Calculated properties

Compound, Space group, Case, Theory, Remark, Result
monoclinic HfO2, P21/c, "Se on O's site, on the O site with 3 Hf neighbours at a mean 2.08 Å, net spin 1 μB at charge +3 and 0 μB at charge +2", HSE, it has rearranged away from the named sites; one charge is never the lowest (negative U); the host also self-traps holes; such energies were too low in their lab check, "Eem^vert (h⁺ capture, initial q = +2) 0.16 eV; Franck-Condon photoionization energy for hole release from charge +3 2.32 eV"
Si, -, "Se-vacancy complex, total magnetic moment 1 μB for q = +1 and 2 μB for q = 0", HSE, the spin is unsure; such energies were too low in their lab check, "Eem for electron capture at q = +1 (vertical, if radiative) 0.32 eV; vertical electron photoionization energy of the defect in charge state 0 0.80 eV; Eem^vert (h⁺ capture, initial q = 0) 0.34 eV; Franck-Condon photoionization energy for hole release from charge +1 0.82 eV"
4H-SiC, -, "substitutional Mg impurity at the Si site, quasi-cubic Si site, spin moment 2 μB in charge state 0 and 1 μB in charge state -1", HSE, such energies were too low in their lab check, "Eem for electron capture at q = 0 (vertical, if radiative) 2.15 eV; vertical electron photoionization energy of the defect in charge state -1 2.75 eV; Eem^vert (h⁺ capture, initial q = -1) 0.39 eV; Franck-Condon photoionization energy for hole release from charge 0 0.99 eV"
InGaZnO4, P2/m, "substitutional Se impurity at the O site, ordered cation arrangement, at the O site with 2 Ga and 2 Zn nearest neighbours, mean distance 2.03 Å, net magnetization 1 μB in charge state +1 and 0 μB in charge state 0, metastable structure in charge state 0", r²SCAN, one charge is never the lowest (negative U); such energies were too low in their lab check, "Eem for electron capture at q = +1 (vertical, if radiative) 0.65 eV; Franck-Condon photoionization energy for hole release from charge +1 1.15 eV"